First-principles data

Within HSE06, Ca7Pb2Ge7F48 (R3) is found to have a calculated fundamental gap including spin–orbit effects of 4.79 eV.

Within HSE06, Hg3ZnS4 (I-42m) is found to have a formation energy from the elements of -0.42 eV/atom.

the Pt4Si(118) surface (I4_1/amd) was studied in r2SCAN, where its surface energy γ equals 1.73 J m⁻².

Within r²SCAN+U, scaled to measurement, Mg2HfO4 (P4122) is found to have a r2SCAN+U-derived photon energy of Mn(II) emission of 2.55 eV.

The (110) surface of Li3Rh4AgCd4Sn4 (P-43m) was studied in the study of adsorption in HSE06+D4 (starting from r²SCAN+rVV10's structures) (remark: on one of two sides that nearly tie), where its HSE06-D4 E_ad of H equals -0.48 eV.

Within r²SCAN+U+rVV10, Cu3VO4 (copper(I) vanadate) (I-42m) is found to have a volume per atom of 11.3 Å3/atom.

Within r2SCAN, NaTcO4 (sodium pertechnetate) (Cmcm) is found to have a calculated density of 3.17 g/cm^3, an E_hull (compound itself excluded from the hull) of 9 meV atom⁻¹ and a cohesive energy (E_coh) of 4.88 eV/atom.

MgPH (Pnma) was studied in HSE06, where its volume per atom equals 18.1 Å3/atom.

Within r2SCAN, RaBa23Bi15O61(NO3) (R3m) is found to have a calculated electronic band gap of 0.58 eV.

Within r2SCAN, NaTaN2 (R-3m) is found to have a calculated density of 8.10 g/cm^3 and a cohesive energy (E_coh) of 5.77 eV/atom.

the Cs4Li3MgSbTe3(001) surface (P2_1/m) was studied in HSE06, as a correction to r²SCAN+rVV10, where its HSE06 ionization potential equals 1.93 eV and its EA (HSE06, most stable surface) equals 0.02 eV.

In experiments on Se (P3121), the mean surface energy is 0.291 J/m² (sessile drop). Within r²SCAN+rVV10, the trigonal selenium(01-11) surface is found to have a surface energy γ of 0.26 J m⁻².

P4O6S (P2_1/c) was studied in HSE06, where its calculated electronic band gap equals 4.60 eV.

the TiV2C3(10-1) surface (C2/m) was studied in r2SCAN, where its surface energy γ equals 1.48 J m⁻².

Within r2SCAN, TaNiGa (Cmcm) is found to have a shear modulus μ of 111 GPa and an elastic modulus of 283 GPa.

Within r2SCAN, the Ti2RuOs(331) surface (Fm-3m) is found to have a surface energy γ of 3.18 J m⁻².

Within r2SCAN, Ba5SrMg2Si4O16 (C2) is found to have a formation energy from the elements of -3.21 eV/atom.

Within r²SCAN+rVV10, ThOs2P2 (P4/nmm) is found to have a volume per atom of 16.6 Å3/atom.

D03 TbMg3 was studied in r2SCAN, where its calculated density equals 3.95 g/cm^3, its E_hull (compound itself excluded from the hull) equals -24 meV atom⁻¹ and its N(E_F) equals 0.45 per eV per atom.

Hf2TiO3N2 (Cmc2_1) was studied in HSE06, where its calculated electronic band gap equals 3.60 eV.

Within r2SCAN, Nd7Pt3H (P6_3mc) (NSP calculation) is found to have a volume per atom of 26.1 Å3/atom.

Within r2SCAN, the Mn3GaGe4(103) surface (P-4n2) is found to have a surface energy γ of 0.83 J m⁻².

chalcopyrite cadmium silicon arsenide was studied in r2SCAN, where its bulk modulus K equals 68 GPa.

the TiFeSi2(001) surface (Pbam) was studied in r2SCAN, where its surface energy γ equals 2.02 J m⁻².

Within r2SCAN, the Ti3Co4Be7Si(111) surface (Fm-3m) (NSP calculation) is found to have a surface energy γ of 2.72 J m⁻².

Within PBEsol, LaNb3O9 (C2/m) is found to have a volume per atom of 12.0 Å3/atom.

TlCuO2 (R-3m) was studied in r2SCAN, where its shear modulus μ equals 21 GPa and its elastic modulus equals 60 GPa.

Co3TeO8 (R-3m) was studied in r²SCAN+rVV10, where its formation energy from the elements equals -1.15 eV/atom.

the ZrRe2(11-20) surface (R-3m) was studied in r2SCAN, where its surface energy γ equals 2.98 J m⁻².

Within r2SCAN, CaZr2C2O (P4/nmm) is found to have a calculated density of 5.45 g/cm^3, an E_hull (compound itself excluded from the hull) of 81 meV atom⁻¹, a cohesive energy (E_coh) of 6.92 eV/atom and a N(E_F) of 0.10 per eV per atom.

MgAl2SiC3 (P21/c) was studied in HSEsol, where its volume per atom equals 11.4 Å3/atom.

Within r²SCANh, Ga16As15I (P3m1) is found to have a formation energy from the elements of -0.40 eV/atom.